DFT results

Crystal & Space group & Case & Method & Remark & Result & expt. \\
\hline
BaAu5 & P6/mmm, no. 191 & - & GGA-PBEsol & - & density 14.52 g/cm³; states at Fermi level 0.46 per eV per atom & - \\
Ba2NbO2F3 & I-4m2, no. 119 & - & r²SCAN+rVV10 & - & net magnetic moment 0.00 μB/atom & - \\
KAlGeO4 & I-4, no. 82 & - & r²SCAN & - & formation energy -2.45 eV/atom & - \\
NaGaTeS & Ima2, no. 46 & - & r²SCAN+rVV10 & - & calculated band gap 1.62 eV & - \\
LaRuGeSi2 & I4mm, no. 107 & - & GGA-PBEsol & - & mean linear thermal expansion at 300 K in the full quasi-harmonic approximation by PBEsol 9.3 10⁻⁶/K; share of the other modes' expansion at 300 K that stiffening modes cancel, by PBEsol 0.0 % & - \\
PdCuH & P4/mmm, no. 123 & - & GGA-PBEsol & - & volume 9.6 Å³/atom & - \\
CaMg6B2 & P3m1, no. 156 & wavelength: 800, thickness: 10 & GGA-PBEsol & - & least plasma energy over polarisations 3.31 eV; reflectance at 800 nm 88 %; plasmonic quality −ε1/ε2 at 800 nm 2.01; lightness L* 94; redness a* 0.00; yellowness b* 2 & - \\
ScWC2 & R-3m & - & r²SCAN, for the best-conducting or the mean polarisation & above a zero of ε1 at 1.00 eV that is too damped to count & energy of the lowest plasmon for the best-conducting or the mean polarisation 22.60 eV & - \\
CaY2C6 & C2/m, no. 12 & wavelength: 532, thickness: 10 & PBEsol, from the optical spectrum & - & plasma energy of the free electrons 4.85 eV & - \\
Na3Pb2La3Se8 & C222, no. 21 & temperature: 300, doping: 18 & scattering in proportion to the density of states in r²SCAN & - & Seebeck coefficient with 10¹⁸ electrons per cm³ at 300 K, with scattering in proportion to the density of states -334 μV/K; Seebeck coefficient with 10¹⁸ holes per cm³ at 300 K, with scattering in proportion to the density of states 452 μV/K & - \\
Sr2ZnO2Br2 & I4/mmm, no. 139 & - & r²SCAN+rVV10 & - & formation energy -2.42 eV/atom & - \\
BaBe2(PO4)2 & C2/c, no. 15 & - & r²SCAN, of the electrons alone, at long wavelengths & - & refractive index 1.621; birefringence 0.010 & BaBe2(PO4)2 (minjiangite, P6/mmm): refractive index 1.602 (single crystal, at 589 nm, along c) \\
Tc2SeS3 & P-1 & - & r²SCAN & - & volume 19.9 Å³/atom & - \\
Sc2IrPd & Fm-3m, no. 225 & - & phonons alone in PBEsol, at 300 K & - & mean free path of electrons at 300 K 16.5 nm & - \\
LaTcRuSi2 & I-4m2, no. 119 & - & PBEsol with the coupling to phonons & - & Sommerfeld coefficient γ 11.88 mJ/(mol K²) & - \\
ZnTiN2 (zinc titanium nitride) & Pna21, no. 33 & - & r²SCAN & - & lattice thermal conductivity in its best direction at 300 K by the Boltzmann equation in r2SCAN 25.03 W/(m K); free path beyond which half of the heat is carried at 300 K by the Boltzmann equation in r2SCAN 183.4 nm; mean lattice thermal conductivity with one isotope of each element at 300 K by the Boltzmann equation in r2SCAN 25.58 W/(m K); share of the heat-carrying phonons' scattering that is by four-phonon collisions at 300 K by the Boltzmann equation in r2SCAN 4 % & - \\